Calculated properties

DFT (r2SCAN) run on CuIrS4Sn (space group Imma) finished: modulus of elasticity in shear = 50.5 GPa, Young's modulus E = 129 GPa, Poisson ratio = 0.28, crystal density = 6.34 g/cm3, bulk modulus B = 95.4 GPa, elastic anisotropy (universal index) = 0.15
DFT (r2SCAN) run on Co2N4Sr5 (space group P4/ncc) finished: Pugh's ductility index (B/G) = 2.05, longitudinal sound velocity = 4.68 km s⁻¹, transverse elastic wave velocity vt = 2.54 km s⁻¹, average elastic wave velocity vm = 2.84 km s⁻¹, TD = 306 K, minimum lattice thermal conductivity = 0.71 W m-1 K-1
DFT (r2SCAN) run on Os2Si2Sm (space group I4/mmm) finished: average QTAIM atomic volume of Sm = 17.1 Å³, average QTAIM atomic volume of Os = 21.6 Å³, average QTAIM atomic volume of Si = 12.5 Å³
DFT (r2SCAN) run on Al3PtTa2 (space group R-3m) finished: lightness in the CIE L*a*b* color space = 78, redness (a*) = 2, CIE b* = 0.00, C* value in CIELAB color space = 2
DFT (r2SCAN) run on Ce2Co3Si5 (space group Ibam) finished: modulus of elasticity in shear = 91.4 GPa, Young's modulus E = 227 GPa, Poisson ratio = 0.24, crystal density = 6.55 g/cm3, bulk modulus B = 144 GPa, elastic anisotropy (universal index) = 0.26
r²SCAN+rVV10 run on La4N2SSb2 (space group C2/m) finished: elastic stiffness constant C46 = -3.2 GPa
DFT (r2SCAN) run on Ge2LaPd5Y (space group P4/mmm) finished: modulus of elasticity in shear = 37.4 GPa, Young's modulus E = 102 GPa, Poisson ratio = 0.36, crystal density = 9.06 g/cm3, bulk modulus B = 119 GPa, elastic anisotropy (universal index) = 0.24
DFT (r2SCAN) run on CaScHfPt2 (space group I-4m2) finished: ρλ product along the least favorable axis = 17.9 ×10⁻¹⁶ Ω m²
DFT (r2SCAN) run on filled skutterudite BaOs4Sb12 finished: Sb 5p orbital occupancy per atom = 3.3, centroid of the occupied Sb 5p PDOS (EF = 0) = -2.77 eV
DFT (r2SCAN) run on La2Mg5Sc (space group I4/mmm) finished: B0 = 38 GPa
DFT (r2SCAN) run on CrNi2Pt8 (space group C2/m) finished: Cr-projected spin moment magnitude from a calculation with spin-orbit coupling = 3.09 Bohr magnetons, Ni-projected spin moment magnitude from a calculation with spin-orbit coupling = 0.96 Bohr magnetons, Pt-projected spin moment magnitude from a calculation with spin-orbit coupling = 0.19 Bohr magnetons, total ms (with SOC) = 0.02 μB per formula unit
DFT (r2SCAN) run on Ba3Ga4In (space group C2/m) finished: unscreened Drude plasma energy = 2.96 eV, lowest principal unscreened plasma frequency = 2.18 eV, lowest bulk plasmon energy = 10.09 eV, plasmonic figure of merit −ε′/ε″ at 633 nm = 0.21, solar absorptivity of the opaque material = 45 %, daylight transmission at 10 nm thickness = 35 %
DFT (r2SCAN) run on AuBi (space group Cmcm) finished: width of the photon-energy range with hyperbolic dispersion = 0.00 eV, average imaginary part of the interband relative permittivity (800–2500 nm) = 35
DFT (r2SCAN) run on La3Pd3Zn (space group Cmcm) finished: principal EFG component Vzz at the Zn site = 7.83 ×10²¹ V/m², EFG asymmetry parameter η at the Zn site = 0.27, Zn quadrupolar coupling magnitude = 23.1 MHz, highest Zn NQR frequency = 6.83 MHz
DFT (r2SCAN) run on Ca2InMg3Pt2 (space group Cm) finished: Pt 5d orbital occupancy per atom = 9.4, centroid of the occupied Pt 5d PDOS (EF = 0) = -3.21 eV, In 5s orbital occupancy per atom = 1.6, centroid of the occupied In 5s PDOS (EF = 0) = -5.59 eV, In 5p orbital occupancy per atom = 2.9, centroid of the occupied In 5p PDOS (EF = 0) = -2.41 eV
DFT (r2SCAN) run on Mg6O8Ru (space group Fm-3m) finished: Pugh's ductility index (B/G) = 1.45, longitudinal sound velocity = 8.21 km s⁻¹, transverse elastic wave velocity vt = 4.92 km s⁻¹, average elastic wave velocity vm = 5.45 km s⁻¹, TD = 752 K, minimum lattice thermal conductivity = 2.2 W m-1 K-1